DFT results

Q: What does r2SCAN give for Re on Mo's site next to Se on S's site in 2H-MoS2 (P63/mmc) (2H polytype, at the measured lattice, charge +1) (remark: such values missed their lab check, which had only other elements)?
A: The ΔEB(S 2p) w.r.t. perfect bulk (initial-state approx., 1 atom, 4.1 Å from defect center) is 0.35 eV.